First-principles data

rock-salt CsBr was studied in r²SCAN+rVV10, where its ρ equals 3.75 g/cm3, its formation energy with respect to competing phases equals 42 meV atom⁻¹ and its cohesive energy of the solid equals 3.15 eV atom⁻¹. Experimentally, CsBr (Pm-3m) has a cohesive energy of 141.9 kcal/mol. Experimentally, CsBr (phase not stated) has a density of 4.44 g/cm³ (cubic).

Within r2SCAN meta-GGA, Pt₂NiTh [Pnma] is found to have an E_form of -1.0 eV atom⁻¹.

Within r2SCAN meta-GGA, Ni₅YGeSi₂ [Cmcm] is found to have a V/N of 14 Å³ per atom.

CrCuF₆ [P3̄1c] was studied in r²SCAN+U, where its V/N equals 11 Å³ per atom.

Within r2SCAN meta-GGA, SnRh₄As₃ [Imm2] is found to have a ρ of 9.52 g/cm3, a formation energy with respect to competing phases of 49 meV atom⁻¹, a cohesive energy of the solid of 4.72 eV atom⁻¹ and a Fermi-level density of states of 0.36 per eV per atom.

Within r²SCAN+U, CoRh2GeO6 [R3] is found to have a bulk modulus K of 223 GPa.

Rh₂NaAs₂ [I4/mmm] was studied in r2SCAN meta-GGA, where its ρ equals 6.54 g/cm3, its cohesive energy of the solid equals 4.16 eV atom⁻¹ and its Fermi-level density of states equals 0.30 per eV per atom.

Within rev-vdW-DF2, IrSeI [C2/m] is found to have a ρ of 8.79 g/cm3.

LiNaSe [Pnma] was studied in r2SCAN meta-GGA, where its ρ equals 3.10 g/cm3, its formation energy with respect to competing phases equals -12 meV atom⁻¹ and its cohesive energy of the solid equals 3.09 eV atom⁻¹.

L12 Fe3Ga [Pm-3m] was studied in r2SCAN meta-GGA, where its bulk modulus K equals 175 GPa.

Fe₂Ca₃O₅Cl₂ [I4/mmm] was studied in r²SCAN+U, where its ρ equals 3.67 g/cm3 and its formation energy with respect to competing phases equals 20 meV atom⁻¹.

Within the learned potential PET-MAD, at its own relaxed structure and not DFT's, ordered Ba₀.₈Sr₀.₂O [P6₃/mmc] is found to have a volume per atom (ML potential) of 20.44 Å³ per atom, a formation energy calculated with a machine-learned force field (MLFF) of -2.855 eV atom⁻¹ and an energy with respect to competing phases using a machine-learning interatomic potential of 44 meV atom⁻¹.

Within r2SCAN meta-GGA, Na4CuMn5O10 [C2/m] is found to have a ρ of 4.65 g/cm3, a formation energy with respect to competing phases of 52 meV atom⁻¹ and a cohesive energy of the solid of 4.55 eV atom⁻¹.

Within GGA-PBE, Au₂Y₂Cs [I4/mmm] is found to have a V/N of 40 Å³ per atom.

Within GGA-PBE, PtThGe [P6₃mc] (compare: mixture) is found to have a volume per atom (PBE) of 21.98 Å³ per atom and a ΔEf (PBE) of -1.101 eV atom⁻¹.

Within PBEsol+DMFT at 600 K, paramagnetic, YCrO3 [Pnma] is found to have a largest single-axis instantaneous local moment from dynamical mean-field theory of 3.03 μB, a largest long-lived local moment along one axis in paramagnetic DMFT of 2.9 μB and a PM-phase electronic gap within DMFT of 2.6 eV.